DD-PBE0 on HSE06 geometries run on monoclinic HfO2 (space group P21/c), C on O's site next to Sc on Hf's site, charge +2, spin 1/2, on the O site with 3 Hf at a mean 2.08 Å, about C1 symmetry, nucleus: Hf with 7 O at 2.07 to 2.21 Å, 2.9 Å from the atom with the most spin (remark: the isotropic part lacks core polarization) finished: isotropic hyperfine coupling constant of ¹⁷⁷Hf = 18.2 MHz, ¹⁷⁷Hf anisotropic hyperfine parameter b (A∥ = a + 2b) = 2.03 MHz